Q: What does PW91 give for a 2D form of GeSe (-0.8% in-plane biaxial strain)?
A: The electron affinity (EA) is 3.42 eV.

Task: estimate the PBE+SOC result for a 2D form of HgGeCl₆.
Answer: electron affinity (EA) 4.68 eV

Task: estimate the PBE+D3 result for a 2D form of ordered InSe₀.₅S₀.₅ (remark: doubtful).
Answer: electron affinity (EA) 4.67 eV

Task: estimate the PBE result for a 2D form of In₂SbAsSe₃Te₃ (cell parameters taken from Ga₂SbAsSe₃Te₃) (remark: doubtful).
Answer: electron affinity (EA) 4.80 eV

Task: estimate the MS2 result for a sheet of GeBi2Te4.
Answer: electron affinity (EA) 4.19 eV

Q: What does PBEsol give for a 2D form of GeSc₂Te₄ (uniaxial ε = +1.6% along the shortest lattice translation)?
A: The electron affinity (EA) is 4.56 eV.

Task: estimate the PBE result for a sheet of B2PN (+1.6% uniaxial strain along a shortest lattice vector).
Answer: electron affinity (EA) 3.22 eV

Q: What does RPBE give for a sheet of ZrSe2?
A: The electron affinity (EA) is 4.97 eV.